Computed values

According to r2SCAN+rVV10, an unsupported 16-cation-layer Hf0.5Zr0.5O2 (110) slab cleaved from the monoclinic P21/c phase (Hf and Zr alternating from plane to plane, clean and uncapped) (remark: not checked against measurements) has a mean bond length in cation plane 7 from the higher-E_vac surface of 2.134 angstrom, a mean bond length in cation plane 8 from the higher-E_vac surface of 2.134 angstrom, a mean bond length in cation plane 9 from the higher-E_vac surface of 2.134 angstrom, a mean bond length in cation plane 10 from the higher-E_vac surface of 2.134 angstrom, a mean bond length in cation plane 11 from the higher-E_vac surface of 2.134 angstrom and a mean bond length in cation plane 12 from the higher-E_vac surface of 2.133 angstrom.